Calculated properties

pristine (001) facet of C54-type TiSi$_{2}$, C atom (bonded to H, 2 C and Ru, and to Ti of the surface; C-C 1.49 Å, C-Ru 2.23 Å, C-surface Ti 2.39 Å) of intact adsorbed RuCp2, coverage 0.64 per nm² | r²SCAN ΔSCF on r²SCAN+rVV10 geometries (remark: its lab check passed, but had no case like this; the thin slab distorts; the surface is metastable, as it has a lower form; partly dissociated, with a bond stretched by over 18%) | core-level C 1s binding energy (from the Fermi level, calibrated to one measured line) 284.41 eV
unsupported (110) nanosheet comprising 2 cationic layers of t-Hf$_{0.5}$Zr$_{0.5}$O$_{2}$ (P42/nmc), indexed on a 3.6 × 3.6 × 5.2 Å cell, Hf and Zr in alternate planes, in-plane lattice relaxed, with areas as cut, bare, held to its symmetry | r²SCAN+rVV10 (remark: not checked against measurements; the film left that phase as it relaxed, and what it became depends on the search) | spacing between cation layers 1 and 2 (counted from the surface, mean of both faces) 2.591 Å
bare Cu2O(111), ordered monolayer of the sulfonic acid C8H18O3S (R-SO3H → RSO3* + H*, R = octyl, H* on a surface anion), 3.23 molecules per nm², 1 per cell | rev-vdW-DF2 (remark: this kind of calculation missed its lab check; such tilts were far too large; a non-stoichiometric surface may be more stable; includes a rearrangement of the surface) | tilt of the tails from the surface normal 54 degrees
beta-trisilicon tetranitride, Ta interstitial, charge +3, spin 1, about S6 symmetry, nucleus: Ta with 6 N at 2.34 Å, part of the defect and with the most spin | DD-PBE0 on HSE06 geometries | net spin on the atom (in its Voronoi cell) 1.551 electrons
bare Cu(111) as against amorphous SiO$_{2}$ with 4.1 × 10¹⁴ OH/cm², initial uptake of tetrakis(ethylmethylamido)hafnium after the inhibitor pyridine (100 Pa; a full layer wherever it stays), precursor at 10 Pa | transition-state theory on rev-vdW-DF2//r²SCAN+rVV10 (no better than guessing on published processes) (remark: this method missed its lab check on sticking probabilities; first steps on ideal surfaces, not a film's selectivity; one patch of a glass that a learned potential made; the slab has a lower form; this approach missed its lab check on selectivity; uptake on Cu(111) is rough; uptake on SiO2 may be too high) | log10 of the uptake rate on Cu(111) over that on SiO2 (150 °C) 0.0 | log10 of the uptake rate on Cu(111) over that on SiO2 (250 °C) -0.4 | log10 of the uptake rate on Cu(111) over that on SiO2 (350 °C) -1.5
transfer of one CH$_{3}$CH(CH$_{3}$)O ligand from adsorbed Al(CH$_{3}$CH(CH$_{3}$)O)(CH$_{3}$) to the Al-terminated γ-TiAl(110) surface to leave adsorbed Al(CH$_{3}$) | r²SCAN+rVV10//rev-vdW-DF2 (remark: the same calculation in rev-vdW-DF2 missed its lab check; the slab's lower magnetic state isn't used) | activation barrier from the adsorbed reactant 0.64 eV
alpha-quartz silicon(IV) oxide in No. 154, C incorporated on the O sublattice, charge 0, spin 1, about C1 symmetry, nucleus: Si with 3 O at 1.61 to 1.62 Å and 1 C at 1.79 Å, 1.79 Å from the atom with the most spin, the lower in isotropic coupling's size of 2 such | PBEsol on HSE06 geometries (remark: the isotropic part lacks core polarization) | isotropic ²⁹Si hyperfine coupling a 23.3 MHz | axial ²⁹Si hyperfine coupling b (A∥ = a + 2b) 1.52 MHz
InGaZnO4 (R3m) with Mg on 25% of the Zn sites (3.1×10²¹ cm⁻³), crystal with Ga and Zn in separate layers, periodic array of neutral dopants, at the undoped r2SCAN lattice, no spin-orbit coupling | r2SCAN (remark: not checked against measurements) | band velocity relative to the undoped band's (corrected for the array's band folding, conduction band, at the level that one electron per dopant would reach) 1 | spectral weight kept by the unfolded band (conduction band, at the level that one electron per dopant would reach) 99 % | share of the band on Mg (conduction band, at the level that one electron per dopant would reach) 0.5 % | share of the band on the replaced atom before doping (conduction band, at the level that one electron per dopant would reach) 1.9 %